Simulation summary

compound & case & method & remark & impurity segregation energy with respect to a substitutional lattice site in bulk MoSi2 (negative if bound) [eV] \\
\hline
substitutional B on Si sites at the MoSi2(110)/TaN(0001) interface (tetragonal MoSi2, N-terminated WC-type TaN) & Si replaced by a solute atom 1.5 Å from the interface, coverage one solute per 0.71 nm², 4 and 9 surface cells matched, relative rotation 0.1°, TaN strained 2.8% and 2.5% & r²SCAN & not checked against measurements; an idealized interface, with no sites tried inside the TaN & -0.64 \\